Simulation summary

low-density a-InGaZnO4 (ρ = 4.75 g/cm³), Zn atom (bonded to 4 O; 2.81 Å from the defect) at an O vacancy holding two H (charge 0; as two H on metals; the missing O was bonded to 1 Ga and 2 Zn; nearest metals Ga at 1.8 Å, Zn at 2.0 Å, Zn at 2.8 Å, In at 2.9 Å and Ga at 3.7 Å) by r2SCAN meta-GGA (remark: not checked against measurements; a learned potential made the glass; with the core hole its sign may differ) → initial-state Zn 1s binding-energy shift (relative to its element's mean in the defect-free film) -0.10 eV, initial-state Zn 1s binding-energy shift (relative to the same atom without the defect) 0.36 eV
a-InZnO (In:Zn = 1:3), Zn atom (bonded to 4 O; 3.02 Å from the defect) at an O vacancy (charge 0; the missing O was bonded to 1 In and 3 Zn; nearest metals Zn at 1.7 Å, In at 1.9 Å, Zn at 1.9 Å, Zn at 2.2 Å and Zn at 3.0 Å) by r2SCAN meta-GGA (remark: not checked against measurements; a learned potential made the glass; it may ionize in a larger cell; with the core hole its sign may differ) → initial-state Zn 1s binding-energy shift (relative to its element's mean in the defect-free film) 0.03 eV, initial-state Zn 1s binding-energy shift (relative to the same atom without the defect) -0.07 eV